Simulation summary

Task: estimate the hybrid DFT (HSE06) result for an In vacancy near the interface of Al2O3 on In-terminated InP(001) (6.5 Å into the InP from interface 1, the upper cation-terminated (001) face of InP against Al2O3, at a site bonded to 4 P) (remark: one site in one model; a metastable level; the defect moves or rebonds away from this site; not converged with the cell's size; this method missed its lab check).
Answer: transition level above valence band of InP (+1/0) 1.31 eV, transition level below conduction band of InP (+1/0) 0.01 eV, transition level above valence band of amorphous Al2O3 (+1/0) 3.09 eV and transition level below conduction band of amorphous Al2O3 (+1/0) 2.35 eV